{"formula": "Al1 In1 S3", "sg": "P63/mmc", "case": "neutral In vacancy, vs. pure elements, 30 atoms/cell", "xc": "DFT-PBE", "remark": "doubtful: it includes the strain energy of another functional's geometry", "E_f [eV]": 4.49}
{"formula": "NbAs", "sg": "I41md", "case": "Mo substituting for Nb, 1 in 18", "xc": "DFT-PBEsol", "cell parameter a [Å]": 3.435, "c [Å]": 11.57, "average bond length at the dopant site (6 nearest neighbors) [Å]": 2.580, "volumetric strain based on volume per atom [%]": -0.480}
{"formula": "ordered BiSeI0.5Br0.5", "sg": "Pmn21", "xc": "DFT-PBEsol", "harmonic average of the effective mass of holes over crystal directions [m_e]": 0.713}
{"formula": "As1 Ga2 In2 N3", "sg": "Pm", "xc": "PET-MAD-S 1.6 (machine-learned potential)", "modulus of rigidity (Hill average) [GPa]": 55.22, "E_VRH [GPa]": 143.5, "highest Γ-point phonon frequency of the simulation cell [cm-1]": 573.9, "enthalpy of mixing ΔH_mix from the Pmc21 end members InGaN2 and InGaAs2 [meV per atom]": 232.7}